compound	symmetry	system	method	remark	result
AsS₃Sc₄(100) slab	I4/mmm	10.4-Å-thick slab	PBEsol	-	E_surf 0.67 J/m²
hafnium monosulfide(110) slab	I4₁md	13.1-Å-thick slab	HISS	-	electron affinity χ 2.54 eV
C₄HfNb₅(100) slab	C2/m	13.2-Å-thick slab	HSEsol	-	workfunction 4.40 eV
In5Al2N2P5	Imm2	neutral P-on-N antisite (next to 2 Al and 2 In), 28-atom cell, from the pure elements	r2SCAN+D4	doubtful: it includes the strain energy of another functional's geometry	formation enthalpy -0.72 eV
Co₂Ni₄Pd₃(001) slab	C2/m	5.5-Å-thick slab	r2SCAN	-	workfunction 4.72 eV
α-yttrium dicarbide	-	hafnium substituting for yttrium, 1 of 8 replaced	vdW-DF3-opt2	doubtful: it includes the strain energy of another functional's geometry	energy of substitution 1.01 eV
FeH₆MgRb₂(112̄0) slab	P3̄m1	6.0-Å-thick slab	PBEsol	-	ionization potential 2.24 eV
LaYSi2O7	C2	-	r2SCAN	-	bulk modulus K 131 GPa
CaRu2BSi2	P4/mmm	-	PBEsol	-	volume per atom 14.7 Å^3/atom
Al₃CuGe₂Mg₃(101̄0) slab	P6̄2m	5.8-Å-thick slab	r2SCAN+D3(BJ)	doubtful	workfunction 4.22 eV
Co₂Ni₃Pd₃	Cm	neutral antisite nickel on the palladium sublattice (next to 4 Co, 5 Ni and 3 Pd), 24-atom host supercell	SOGGA	-	N(E) within ~0.4 eV of EF 1.316 states/eV per atom; degree of spin polarisation around EF -66.32 %; total magnetic moment per cell 20.14 μ_B; maximum site-projected spin moment 1.870 μ_B
ordered In₀.₅Al₀.₅Se	Cc	arsenic substituting for selenium (site 2 of 2), 1 of 16 replaced	HSE06	doubtful: it includes the strain energy of another functional's geometry	energy of substitution 1.88 eV